Simulation summary

Formula  Symmetry  Case  Theory  Remark  Result
monoclinic Cu6Zn5Ge  P2/m  Ni_Cu (next to 4 Cu, 2 Ge and 6 Zn), 1 in 12  DFT-LDA  -  electronic DOS in a window of about ±0.4 eV centered on the Fermi energy 0.250 states/eV per atom
orthorhombic Ni5B3  Fmmm  Zn_Ni (4-fold site), 1 in 20  HSE  -  ΔE_sub 0.93 eV
monoclinic Y2InAlN4  Pm  neutral O_i, 32-atom cell  HISS  -  computed largest spacing between adjacent energy levels near the Fermi level 2.946 eV; computed E_gap (HOMO-LUMO) 2.946 eV
BaSr2TaN3  Amm2  -  BLYP  doubtful: it includes the strain energy of another functional's geometry  formation energy -1.26 eV/atom
cubic Mn2RuSn(110) slab  F-43m  4.3 Å film  PET-OMat-S (machine-learned potential)  -  specific surface energy 1.35 J m-2
tetragonal Mg5Pt3  I4/mcm  -  EAM (force field)  doubtful: it relaxed to a cell whose proportions differ from the given one's by over 8%  average volume per atom 18.8 A^3/atom
tetragonal ThAsS(101) slab  P4/nmm  14.3 Å film  GGA-PBEsol  -  computed band gap 0.00 eV
Pd2NiGe4  R-3m  (11-20) surface, 9.6 Å film  r²SCAN  -  electronic DOS in a window of about ±0.2 eV centered on the Fermi energy 0.445 states/eV per atom
tetragonal Pd4Fe7PtCo4Ni4  I4mm  -  PET-OMat-S (machine-learned potential)  -  average volume per atom 12.5 A^3/atom
Au4Cu5Zn  -  (100)-oriented film, about 13 Å thick (on the ordered crystal's own axes), with Ag for the outermost Au  r²SCAN  -  electron work function 4.25 eV
trigonal In3Cu2Co2Sb3  P3m1  -  GGA-PBEsol  -  average volume per atom 18.9 A^3/atom
triclinic CuZn2P2O8(001) slab  P-1  18.4 Å film  BEEF-vdW  -  IP 7.48 eV